DFT results

α-cristobalite SiO2(101) with 4.9 single silanols per nm², reaction O-SiH(NMe2)2* + NH3 → O-Si(NH2)(NMe2)2* + H2 (co-reactant's ligand exchange; following O-H* + SiH(NMe2)3 → O-SiH(NMe2)2* + HNMe2; the grafted Si is bonded to one O of the surface), 1.63 nm² cell
functional: r2SCAN+rVV10
highest occupied level of the slab (before the step, relative to vacuum): -5.45 eV
lowest unoccupied level of the slab (before the step, relative to vacuum): -1.02 eV
change in the cell's outward dipole (at the transition state, from the surface before the step): 0.36 e Å

β-Si3N4(10-10) with 4.5 NH2 and 4.5 NH per nm², etch step (*N)2SiF2 + HCl(g) → (*N)SiClF2 + *NH (HCl breaking the Si-N back bond; once the site has reacted with 1 HF), 1.32 nm² cell
functional: r2SCAN+rVV10
highest occupied level of the slab (before the step, relative to vacuum): -4.94 eV
lowest unoccupied level of the slab (before the step, relative to vacuum): -0.83 eV
change in the cell's outward dipole (with the products adsorbed, from the surface before the step): -0.07 e Å